reaction Ti(N(CH3)2)2(NH2)Cl* → Ti(N(CH3)2)2(NH)Cl* + H* on N/Ti-terminated TiN(100)
functional: harmonic transition-state theory on optB88-vdW//rev-vdW-DF2
remark: the same calculation in rev-vdW-DF2 missed its lab check on barriers
log10 of the forward rate constant in s⁻¹ (200 °C): 1.4
log10 of the forward rate constant in s⁻¹ (300 °C): 3.4
log10 of the forward rate constant in s⁻¹ (400 °C): 4.8
log10 of the backward rate constant in s⁻¹ (300 °C, per site at unit coverages): 5.0

rutile GeO2 (P42/mnm, no. 136), vacant germanium site, charge -3, spin 1/2, about C1 symmetry, nucleus: O with 2 Ge at 1.77 to 1.78 Å, 2.79 Å from the atom with the most spin
functional: HSE06
isotropic ¹⁷O hyperfine coupling a: -7.82 MHz
axial ¹⁷O hyperfine coupling b (A∥ = a + 2b): -3.45 MHz
net spin on the atom (in its Voronoi cell): 0.018 electrons
net s spin on the atom (in its PAW sphere): 0.001 electrons
net p spin on the atom (in its PAW sphere): 0.016 electrons